{"compound": "SrLiSb", "space_group": "P4/nmm, No. 129", "method": "GGA-PBEsol", "remark": "doubtful", "orientationally averaged effective hole mass (harmonic average) [mₑ]": 0.260}
{"compound": "Cu4NiCo5La2", "space_group": "Cmmm, No. 65", "method": "GGA-PBEsol", "average volume per atom [Å^3/atom]": 14.2}
{"compound": "ordered Mg0.5Zn0.5O", "space_group": "P-6m2, No. 187", "method": "LDA", "average volume per atom [Å^3/atom]": 11.0}
{"compound": "ordered Cd0.5Zn0.5S0.5Se0.5", "space_group": "P3m1, No. 156", "method": "r²SCAN", "ρ_calc [g/cc]": 4.987, "average nearest-neighbor distance [Å]": 2.467, "lattice parameter along the a axis [Å]": 4.062, "lattice parameter c [Å]": 20.18, "avg. NN distance at the Zn site (4 neighbors) [Å]": 2.452}
{"compound": "Ni4Mo", "space_group": "R-3m, No. 166", "method": "r²SCAN", "remark": "doubtful", "near-Fermi-level density of states (DOS, window half-width ≈ 0.2 eV) [states/eV per atom]": 1.250}
{"compound": "ZnNiPtCd", "space_group": "I-4m2, No. 119", "method": "GGA-PBEsol", "formation energy from the elements [eV atom⁻¹]": -0.24}
{"compound": "ZnPd2V", "space_group": "P4/mmm, No. 123", "system": "on the lattice of VPd2Au", "method": "mBEEF", "near-Fermi-level density of states (DOS, window half-width ≈ 0.2 eV) [states/eV per atom]": 0.595, "average v_F [10⁵ m/s]": 4.377}
{"compound": "Na2KP", "space_group": "Pmmn, No. 59", "method": "HSE", "calculated bandgap [eV]": 0.86}
{"compound": "ordered NaBr0.5Cl0.5", "space_group": "P4/mmm, No. 123", "method": "r²SCAN", "calculated bandgap [eV]": 5.43}
{"compound": "Ga7N3Sb4", "space_group": "R3, No. 146", "method": "optB88-vdW", "near-Fermi-level density of states (DOS, window half-width ≈ 0.4 eV) [states/eV per atom]": 0.197}
{"compound": "Co2Ba2OSe2F2", "space_group": "I4/mmm, No. 139", "method": "r2SCAN+SOC", "net magnetic moment μ [μB/atom]": 0.67}
{"compound": "Al4ZnSb4S", "space_group": "R3m, No. 160", "method": "HISS", "calculated bandgap [eV]": 1.38}
{"compound": "PdNa2H6", "space_group": "Fm-3m, No. 225", "system": "+3% uniaxial strain along [001]", "method": "LDA", "calculated minimum direct band gap [eV]": 3.471}
{"compound": "AgAuPd", "space_group": "I4mm, No. 107", "method": "r²SCAN", "phonon-limited in-plane resistivity ρ_ab at room temperature [μΩ cm]": 2.356, "c-axis ρ_e-ph at room temperature [μΩ cm]": 2.751, "electron-phonon coupling constant λ": 0.124, "electron mean free path λ (300 K) [nm]": 43.17}
{"compound": "InP", "space_group": "I4/m, No. 87", "system": "at 0.5 GPa", "method": "GGA-PBEsol", "lowest Γ-point phonon frequency excluding acoustic modes (imaginary reported as negative) [cm⁻¹]": 41.46}
{"compound": "MgCa2Te3", "space_group": "Cc, No. 9", "method": "vdW-DF-cx", "effective mass of electrons [mₑ]": 0.28}
{"compound": "InSb-I", "method": "r²SCAN", "κ_l,avg (300 K) [W/m-K]": 15.63, "average lattice thermal conductivity of the isotopically pure crystal at room temperature [W/m-K]": 15.74, "lab value": "thermal conductivity 18 W/(m K) (zincblende, 298 K)"}
{"compound": "ordered Ge0.5Si0.5O2", "space_group": "Cmmm, No. 65", "method": "r²SCAN", "Debye characteristic temperature from elastic data [K]": 943.3}
{"compound": "Ca2Co3Au", "space_group": "R-3m", "method": "r²SCAN", "ρ_calc [g/cc]": 7.339, "average nearest-neighbor distance [Å]": 2.717, "lattice parameter along the a axis [Å]": 5.053, "lattice parameter c [Å]": 13.93, "avg. NN distance at the Co site (6 neighbors) [Å]": 2.598}
{"compound": "Sr2PbSnO6", "space_group": "P21/c", "system": "at 12 GPa", "method": "r²SCAN", "average volume per atom [Å^3/atom]": 13.0}
{"compound": "MoTa3Si2", "space_group": "Cmmm, No. 65", "method": "mBEEF", "remark": "doubtful: it includes the strain energy of another functional's geometry", "formation energy from the elements [eV atom⁻¹]": -0.17}
{"compound": "SnGe4Se6", "space_group": "C2/m, No. 12", "method": "MACE-MPA-0 (machine-learned potential)", "average volume per atom [Å^3/atom]": 25.4}
{"compound": "Ba2HFI2", "space_group": "P-4m2", "method": "GGA-PBEsol", "formation energy from the elements [eV atom⁻¹]": -2.21}
{"compound": "Hf4N", "space_group": "Pm-3m", "system": "-2.25% uniaxial strain along [001], other dimensions held", "method": "r²SCAN", "lowest Γ-point phonon frequency excluding acoustic modes (imaginary reported as negative) [cm⁻¹]": 111.4}
{"compound": "SnB2TiS6", "space_group": "R-3, No. 148", "system": "-0.5% biaxial strain in the (0001) plane", "method": "PET-OMat-S (machine-learned potential)", "lowest Γ-point phonon frequency excluding acoustic modes (imaginary reported as negative) [cm⁻¹]": 32.34}
{"compound": "ZnPb3STe3", "space_group": "R3m, No. 160", "method": "PET-OMAD-S (machine-learned potential)", "lowest Γ-point phonon frequency excluding acoustic modes (imaginary reported as negative) [cm⁻¹]": 32.46}
{"compound": "WLuBa2O6", "space_group": "C2/m, No. 12", "method": "GGA-PBEsol", "formation energy from the elements [eV atom⁻¹]": -2.97}
{"compound": "Zn2TiSi", "space_group": "P4/mmm, No. 123", "system": "+2% biaxial strain in the (001) plane", "method": "GGA-PBEsol", "remark": "without LO-TO splitting", "highest optical phonon frequency at Γ [cm⁻¹]": 311}
{"compound": "Ir3Ru", "space_group": "Pm-3m", "method": "LDA", "calculated bandgap [eV]": 0.00}
{"compound": "CdIn2SiO6", "space_group": "R3", "system": "+1.5% biaxial strain in the (0001) plane", "method": "r²SCAN", "strain-induced change in total energy [meV per atom]": 6.399, "average in-plane normal stress (+ tensile, − compressive) [GPa]": 5.896}
{"compound": "HgCa", "space_group": "Cmcm, No. 63", "method": "r²SCAN", "remark": "doubtful: the k-mesh, or the interpolation on it, may be too coarse", "lattice parameter along the a axis [Å]": 3.955, "unit-cell edge length b [Å]": 11.84, "lattice parameter c [Å]": 4.814}
{"compound": "GeSi2", "space_group": "P3m1, No. 156", "system": "+2.4% uniaxial strain along [0001]", "method": "Tersoff (force field)", "strain-induced change in total energy [meV per atom]": 6.043, "uniaxial stress (tension positive) [GPa]": 3.855}